{"compound": "pristine Rh(111)", "system": "surface Rh atom (bonded to H and 9 Rh; level with the adsorbate-free surface's top heavy atom; one of 4 alike) beside reacted SiH3 (split into SiH (on Rh) and 2 × H (on Rh)), adsorbed at a surface density of 1.01 × 10¹⁴ per cm²", "method": "r2SCAN on r2SCAN+rVV10 geometries", "remark": "other products may be lower", "Bader charge on Rh in the ground state [e]": 0.00, "final-state partial charge on Rh from Bader analysis, including the charge of the core hole [e]": -0.12}
{"compound": "one Rh atom on free-standing monolayer 1H-NbS2 with one S vacancy in the upper face", "system": "where it lands from above", "method": "rev-vdW-DF2", "net Bader charge of Rh [e]": -0.45, "site-projected moment of Rh (Hirshfeld scheme) [μB]": 0.00, "total magnetic moment [μB]": 0, "distance of closest approach between Rh and Nb atoms [Å]": 2.50}
{"compound": "single interstitial Rh atom in a-HfO₂", "system": "defect charge +1, energetically preferred site of each cell, arithmetic mean over cells", "method": "r²SCAN", "remark": "a learned potential made the glass", "net Bader charge of Rh [e]": 0.53, "total magnetic moment [μB]": 0}
{"compound": "RhAl", "space_group": "Pm-3m", "method": "r²SCAN", "Bader charge of Rh (on the site beside 8 Al and 6 Rh) [e]": -2.07, "Bader charge of Al (on the site beside 8 Rh and 6 Al) [e]": 2.07}